Simulation summary

crystal  symmetry  functional  bulk modulus B [GPa]  measured
Pd4P  Cmmm  r2SCAN  176  Pd4P (amorphous): bulk modulus = 160 GPa